clean (110) surface of InP, C atom (bonded to 3 F and C; one of 2 alike) of intact adsorbed hexafluoroacetylacetone (enol), θ = 0.68 nm⁻² by r²SCAN+rVV10 => smallest bond length d(C–F) 1.33 Å, longest C–F bond length 1.37 Å, interatomic distance between bonded C atoms 1.52 Å, vertical offset Δz from the highest non-H atom of the pre-adsorption surface 2.4 Å